Formula; Theory; Remark; Enthalpy of reaction at 298 K [kJ mol⁻¹]
the gas-phase ligand exchange PtF6 + AlH(CH3)2 → PtHF5 + Al(CH3)2F; r2SCAN-D4//ωB97X-D3(BJ); "not checked against measurements; a species has a lower, rearranged form; strong spin-orbit coupling is left out"; -271.4